Computed values

2H-WS2 (P63/mmc) with V on 4.17% of the W sites (7.7×10²⁰ cm⁻³), bulk layered crystal, periodic array of neutral dopants, at the undoped r2SCAN+rVV10 lattice, no spin-orbit coupling by HSE06 on r2SCAN+rVV10 geometries (remark: not checked against measurements) → Fermi level below the valence band edge (undoped host with as many holes in rigid bands) 0.454 eV, density of states at the Fermi level (undoped host with as many holes in rigid bands) 2.9e+21 per eV per cm³